formula & case & method & remark & E(+1/-1) − E$_V$, with E$_V$ of In$_{0.5}$Ga$_{0.5}$As [eV] \\
\hline
a Ga dangling bond (backed by two As and one O) with added O near the interface of Al2O3 on cation-terminated In0.5Ga0.5As(001) & 0.4 Å into the In0.5Ga0.5As from interface 1, the upper cation-terminated (001) face of In0.5Ga0.5As against Al2O3 & HISS & one site in one model; a lower structure may be missing; the passivant also bonds to other atoms; includes a wider rearrangement of the stack; the same calculation in HSE06 missed its lab check & 0.63 \\